Simulation summary

When Rb3Dy3ZrS8 in R-3m is calculated with r2SCAN+rVV10, the effective hole mass parallel to the ab plane is 0.59 m_0 and the effective hole mass along the crystallographic c axis is 11 m_0.